First-principles data

According to PBE, the (100) surface plane of HfTiO4 (hafnium titanate) (space group C2, monoclinic) (4.9 Å thick film) has a surface energy of 0.76 J/m2.
At the LDA+U level, the (10-11) surface plane of TiO2 (titania) (space group P3121, trigonal) (3.9 Å thick film) (remark: doubtful: it includes the strain energy of another functional's geometry) shows a surface energy of 0.57 J/m2. When TiO2 (rutile, P42/mnm) is measured, the mean surface energy is 2.2 J/m² (anhydrous surface).
According to PET-OMat-S (machine-learned potential), L12-ordered Au3Cu(111) surface (4.6 Å thick film) has a surface energy of 0.76 J/m2.
At the PBE level, the (11-20) surface of RuMo (space group R-3m) (6.9 Å film) shows a surface energy of 2.53 J/m2.